compound & symmetry & case & functional & remark & result \\
\hline
CsSnO6I & P312 & - & HSE06 hybrid DFT & - & lowest q = 0 optical phonon frequency ν_opt (minus sign if imaginary) 50.95 cm⁻¹ \\
Pb₆CdSTe₆ & R3m & biaxially strained by +1.5% in the (0001) plane & DFT (PBEsol) & without LO-TO splitting & highest-frequency Γ mode without LO–TO splitting 180 cm⁻¹ \\
Ta2NiAl3 & P63/mmc & at 20 GPa & DFT-LDA & - & average volume per atom 13 A^3/atom \\
Ca₂MgPd₂ & Immm & (001) biaxial strain, ε_∥ = +2.4%, ε_⊥ = 0 & HSEsol & - & calculated bandgap 0.0 eV \\